{"formula": "monoclinic (P21/c) HfO2 with Sr on 3.12% of the cation sites and compensating vacancies on 1.56% of the O sites", "case": "clamped to the polar phase's (111) plane at +1% biaxial strain, in its own lowest orientation, one quasi-random Hf31SrO63 cell", "xc": "r2SCAN+rVV10", "CN_eff(Sr)": 5.7, "mean bond length at Sr sites [angstrom]": 2.407, "CN_eff(Hf)": 6.6, "mean bond length at Hf sites [angstrom]": 2.116, "CN_eff(O)": 3.3, "mean bond length at O sites [angstrom]": 2.115}